First-principles data

Cd5Se2Te3 (Cm) / PBE / shortest nearest-neighbor distance 2.691 Å
double perovskite La2CoRuO6 / PBE / shortest nearest-neighbor distance 2.013 Å
GeSiN2O (P21) / PBEsol / shortest nearest-neighbor distance 1.644 Å
Zr2GeSi3 (C2/m) / PBE / shortest nearest-neighbor distance 2.427 Å
CuNbO3 (C2/m) / PBE / shortest nearest-neighbor distance 1.855 Å
HfTi5N6 (C2/m) / LDA / shortest nearest-neighbor distance 2.062 Å
BiSbSeTe2 (Cm) / PBEsol / shortest nearest-neighbor distance 2.866 Å
Ni2GeSi (P21/m) / PBE / shortest nearest-neighbor distance 2.284 Å
WMoSi4 (C2/m) / PBEsol / shortest nearest-neighbor distance 2.584 Å
Sr2HfZrO6 (P21/c) / PBE / shortest nearest-neighbor distance 2.102 Å
TiMo (P21/m) / PBE / shortest nearest-neighbor distance 2.665 Å
silica (Cc) / PBE / shortest nearest-neighbor distance 1.619 Å
monoclinic ZrO2 (P21/c) / r2SCAN / shortest nearest-neighbor distance 2.056 Å
YGaAl2N4 (C2/m) / r2SCAN / shortest nearest-neighbor distance 1.971 Å
CuAl6 (C2/m) / PBEsol / shortest nearest-neighbor distance 2.681 Å
AlB2N3 (Cm) / PBE / shortest nearest-neighbor distance 1.479 Å
indium niobate (P2/c) / r2SCAN / shortest nearest-neighbor distance 1.884 Å
LiCo2GaO4 (C2/m) / PBEsol / shortest nearest-neighbor distance 1.887 Å
CdHgZnS3 (Cm) / PBE / shortest nearest-neighbor distance 2.353 Å
Cd2ZnS3 (C2) / PBEsol / shortest nearest-neighbor distance 2.330 Å
NbVO5 (Cm) / PBEsol / shortest nearest-neighbor distance 1.591 Å
Hg6SeTe5 (Cm) / PBEsol / shortest nearest-neighbor distance 2.681 Å
TiHf2NbC4 (C2/m) / PBEsol / shortest nearest-neighbor distance 2.208 Å
strontium cerate (P3m1) / PBE (remark: doubtful) / shortest nearest-neighbor distance 2.146 Å
HfTiN2 (C2/m) / LDA / shortest nearest-neighbor distance 2.104 Å
α-tungsten diphosphide / PBEsol / shortest nearest-neighbor distance 2.186 Å
KMnS2 (C2/c) / PBE / shortest nearest-neighbor distance 2.182 Å
Cr3S4-type tricobalt tetraselenide / PBEsol / shortest nearest-neighbor distance 2.313 Å
Sr2InSbN4 (C2/m) / PBE / shortest nearest-neighbor distance 2.182 Å
CsAg3S2 (C2/m) / PBEsol / shortest nearest-neighbor distance 2.431 Å
Hf4PtCd (C2/m) / PBE / shortest nearest-neighbor distance 2.904 Å
HfZrO4 (P21/m) / PBEsol / shortest nearest-neighbor distance 2.065 Å